Computed values

1. Ba2LuO6W in R-3m: r2SCAN+U hole mass (in the ab plane) 3.7 m_e, hole mass (along c) 2.5 m_e